DFT results

According to r²SCAN, a neutral N vacancy in Zr3TaN4 [R-3m] (N-rich) has an E_f of 2.08 eV. According to r²SCAN, a neutral Ir vacancy in trigonal Ir2Ru [P-3m1] (Ir-rich regime) has an E_f of 2.25 eV.